[transition-state theory on HSE06-D3(BJ)//r²SCAN+rVV10] amorphous HfO2 with 6.7 OH per nm², reaction Hf(NMe2)4 → HfC8H24N4(H)* (in which the surface's O-H bond parts, with what it took from the surface in brackets; Hf(NMe2)4 = tetrakis(dimethylamido)hafnium) at a full inhibitor layer of 1-octanethiol (bound by OctSH + OH* → C8H17S* + H2O; 4.2 per nm²), less one molecule per cell,, 1.19 nm² cell, gas at 10 Pa (remark: not checked against measurements; from a constrained structure, not a true saddle; one patch of a glass that a learned potential made; the product can fall back, so it assumes a further step that takes 1 s; the top may be a constrained point on the way into the layer; with estimated vibrations): log10 of the site-normalized net reaction rate in s⁻¹ at 150 °C, with competing channels neglected = -5.8, log10 of the site-normalized net reaction rate in s⁻¹ at 250 °C, with competing channels neglected = -8.4, log10 of the site-normalized net reaction rate in s⁻¹ at 350 °C, with competing channels neglected = -10.4
[r²SCAN+rVV10] bare cubic TaN(100), distorted, reaction [C4H9O3P]H* + MoCl5 → [C4H9O3P]MoCl4* + HCl at a full inhibitor layer of butylphosphonic acid (bound by BuPO3H2 → PC4H10O3* + ½ H2; 5.2 per nm²), 1.54 nm² cell (remark: not checked against measurements; the ideal slab's distortion is peculiar to this cell): TS energy relative to separated reactants = 0.46 eV, reaction energy from the separated reactants to the adsorbed products = 0.44 eV, overall energy change of reaction from isolated reactants to isolated products = -0.32 eV
[transition-state theory on rev-vdW-DF2//r²SCAN+rVV10] amorphous SiO2 with 4.1 OH per 100 Å² of surface, MoCl5 adsorbed on a full inhibitor layer of benzoic acid (bound by PhCOOH + OH* → C7H5O2* + H2O; 3.4 per nm²), less one molecule per cell,, 1.45 nm² cell (remark: not checked against measurements; one patch of a glass that a learned potential made; the slab has a lower form; with estimated vibrations): molecular desorption activation energy from the local Arrhenius slope at 400 °C = 1.14 eV, log10 of the rate coefficient for molecular desorption in s⁻¹ at 250 °C = 7.4, log10 of the rate coefficient for molecular desorption in s⁻¹ at 400 °C = 9.9, log10 of the rate coefficient for molecular desorption in s⁻¹ at 550 °C = 11.4
[transition-state theory on optB88-vdW//r²SCAN+rVV10] clean TiN(100), Co(CO)3(NO) adsorbed on a full inhibitor layer of aniline (bound by aniline → C6H6N* + ½ H2; 4.5 per nm²), less one molecule per cell,, 1.78 nm² cell, gas at 10 Pa (remark: not checked against measurements; it binds more strongly between the inhibitors; rates may be too high at low temperature; with estimated vibrations): log10(θ) at adsorption-desorption equilibrium for the intact molecule, 250 °C, reactions ignored = -7.9
[transition-state theory on rev-vdW-DF2//r²SCAN+rVV10] clean molybdenum (110) surface, reaction AlCl3 → AlCl* + Cl* + Cl* at a full inhibitor layer of (dimethylamino)trimethylsilane (bound by SiMe3(NMe2) → SiC5H14N* + ½ H2; 2.0 per nm²), less one molecule per cell,, 1.54 nm² cell, gas at 10 Pa (remark: not checked against measurements; an upper limit; with estimated vibrations): log10 of the site-normalized net reaction rate in s⁻¹ at 150 °C, with competing channels neglected = 4.3, log10 of the site-normalized net reaction rate in s⁻¹ at 250 °C, with competing channels neglected = 4.3, log10 of the site-normalized net reaction rate in s⁻¹ at 350 °C, with competing channels neglected = 4.3
[transition-state theory on r²SCAN+rVV10] clean copper (111) surface, HfCl4 adsorbed on a full inhibitor layer of isopropanol (bound by iPrOH → C3H7O* + ½ H2; 3.4 per nm²), 1.48 nm² cell, gas at 10 Pa (remark: not checked against measurements; the adsorbed precursor has a lower state, perhaps behind a barrier; with estimated vibrations): log10(θ) at adsorption-desorption equilibrium for the intact molecule, 250 °C, reactions ignored = -9.1
[RPBE//r²SCAN+rVV10] clean tungsten-terminated WC(0001), MoO2Cl2 adsorbed, 0.88 nm² cell (remark: not checked against measurements; a bond of the adsorbed molecule is much longer than in the gas; a lower, reacted state exists; a structure isn't fully relaxed): E_ads of the molecule (negative = bound) = -2.22 eV
[rev-vdW-DF2//r²SCAN+rVV10] wurtzite CoO(0001) with 5.7 bridging OH per nm² (a model of cobalt's native oxide), tetrakis(dimethylamido)hafnium adsorbed on a full inhibitor layer of bis(dimethylamino)dimethylsilane (bound by SiMe2(NMe2)2 + H* → SiC4H12N* + C2H7N; 2.8 per nm²), 1.40 nm² cell (remark: not checked against measurements; this method nearly closes the oxide's gap): E_ads of the molecule (negative = bound) = -0.57 eV